Q: What does RPBE give for a periodically ordered alloy containing 1 Pd_Cu per 16 Cu lattice sites in Cu in Fm$\bar{3}$m, #225 (neutral Cu$_{15}$Pd cell of space group Im-3m, uniaxial tension along [110], other stress components relaxed) (remark: not checked against measurements; earlier instabilities weren't tested)?
A: The ideal strength in tension (first peak of the true stress vs. strain curve) is 4.38 GPa and the critical engineering strain ε$_c$ at peak tensile stress is 7.5 %.